First-principles data

Sm$_2$ErYP$_4$ (space group No. 10), point defect V$_{\mathrm{Y}}^{×}$, under yttrium-rich conditions / r²SCAN / defect formation energy (no ionic relaxation) 7.85 eV
Y$_3$Co$_2$Ge$_3$ (space group No. 63), point defect V$_{\mathrm{Ge}}^{×}$, 8f position, fractional coordinates 0, 0.12, 0.04, germanium-rich environment / r²SCAN / defect formation energy (no ionic relaxation) 3.30 eV / Δμ$_{tot}$ 1.2 μ_B
PbNb$_3$S$_6$ (space group No. 193), point defect V$_{\mathrm{S}}^{×}$, under sulfur-rich conditions / r²SCAN / defect formation energy (no ionic relaxation) 3.72 eV
pre-perovskite PbTiO$_3$, point defect V$_{\mathrm{Ti}}^{×}$, under titanium-rich conditions / r²SCAN / defect formation energy (no ionic relaxation) 16.60 eV / Δμ$_{tot}$ 2 μ_B
Na$_2$ZrSe$_3$ (space group No. 12), point defect V$_{\mathrm{Na}}^{×}$, lattice site 2a (0 0 0), μ_Na at the Na-rich limit / r²SCAN / defect formation energy (no ionic relaxation) 3.26 eV
Pt$_7$Cu (space group No. 225), point defect V$_{\mathrm{Cu}}^{×}$, under copper-rich conditions / r²SCAN / defect formation energy (no ionic relaxation) 0.98 eV / Δμ$_{tot}$ 0.0 μ_B
Mg2Ir5GeB2 (space group P4/mbm), neutral Ir vacancy, site 8j at 0.07 0.21 0.5, Ir-rich / r²SCAN / defect formation energy (no ionic relaxation) 2.08 eV / Δμ$_{tot}$ 0.0 μ_B
Sr$_3$Sc$_2$O$_6$ (space group No. 139), point defect V$_{\mathrm{Sc}}^{×}$, under scandium-rich conditions / r²SCAN / defect formation energy (no ionic relaxation) 14.91 eV
orthorhombic AgInS$_2$, point defect V$_{\mathrm{Ag}}^{×}$, under silver-rich conditions / r²SCAN / defect formation energy (no ionic relaxation) 1.38 eV
beta-BaP$_2$O$_6$, point defect V$_{\mathrm{Ba}}^{×}$, under barium-rich conditions / r²SCAN / defect formation energy (no ionic relaxation) 13.38 eV / Δμ$_{tot}$ 2 μ_B
Sc$_2$SiSe (space group No. 63), point defect V$_{\mathrm{Se}}^{×}$, under selenium-rich conditions / r²SCAN / defect formation energy (no ionic relaxation) 4.44 eV / Δμ$_{tot}$ 0.0 μ_B
sulvanite Cu$_3$NbS$_4$, point defect V$_{\mathrm{Nb}}^{×}$, under niobium-rich conditions / r²SCAN / defect formation energy (no ionic relaxation) 7.29 eV / Δμ$_{tot}$ 1 μ_B
CuPN$_2$ (space group No. 122), point defect V$_{\mathrm{N}}^{×}$, under nitrogen-rich conditions / r²SCAN / defect formation energy (no ionic relaxation) 3.46 eV / Δμ$_{tot}$ 1 μ_B
ScTaO$_4$ (space group No. 30), point defect V$_{\mathrm{Sc}}^{×}$, under scandium-rich conditions / r²SCAN / defect formation energy (no ionic relaxation) 16.24 eV / Δμ$_{tot}$ 1 μ_B
MnCoP (space group Pnma), neutral P vacancy, P-rich / r²SCAN / defect formation energy (no ionic relaxation) 3.96 eV / Δμ$_{tot}$ 4.6 μ_B
filled β-Mn-type Mo$_3$Pd$_2$N, point defect V$_{\mathrm{Mo}}^{×}$, under molybdenum-rich conditions / r²SCAN / defect formation energy (no ionic relaxation) 2.59 eV / Δμ$_{tot}$ 0.0 μ_B
BaY$_2$O$_4$ (space group No. 62), point defect V$_{\mathrm{Y}}^{×}$, Y-rich growth conditions, 4c site at fractional coordinates (0.07, 0.25, 0.39) / r²SCAN / defect formation energy (no ionic relaxation) 14.96 eV / Δμ$_{tot}$ 1 μ_B
Ca7CuPt2O12 (space group C2), neutral O vacancy, site 4c at 0.21 0.8 0.46, O-rich / r²SCAN / defect formation energy (no ionic relaxation) 3.72 eV / Δμ$_{tot}$ 0.0 μ_B
Ni$_2$Rh$_4$Sn$_2$B (space group No. 139), point defect V$_{\mathrm{Ni}}^{×}$, under nickel-rich conditions / r²SCAN / defect formation energy (no ionic relaxation) 1.03 eV / Δμ$_{tot}$ -0.2 μ_B
MnPd$_{12}$Ag$_3$ (space group No. 123), point defect V$_{\mathrm{Mn}}^{×}$, under manganese-rich conditions / r²SCAN / defect formation energy (no ionic relaxation) 2.85 eV / Δμ$_{tot}$ -4.1 μ_B
cubic ZnS, point defect V$_{\mathrm{Zn}}^{×}$, under zinc-rich conditions / r²SCAN / defect formation energy (no ionic relaxation) 4.77 eV
Mn$_3$Pd$_5$ (space group No. 65), point defect V$_{\mathrm{Pd}}^{×}$, Wyckoff position 2b (0.5, 0, 0), in the Pd-rich limit / r²SCAN / defect formation energy (no ionic relaxation) 1.68 eV / Δμ$_{tot}$ 0.4 μ_B
In2Si2O7 (space group C2/m), neutral O vacancy, site 8j at 0.23 0.16 0.22, O-rich / r²SCAN / defect formation energy (no ionic relaxation) 5.84 eV / Δμ$_{tot}$ 0.0 μ_B
Ca$_2$AlF$_7$ (space group No. 62), point defect V$_{\mathrm{Al}}^{×}$, under aluminum-rich conditions / r²SCAN / defect formation energy (no ionic relaxation) 19.46 eV / Δμ$_{tot}$ 1 μ_B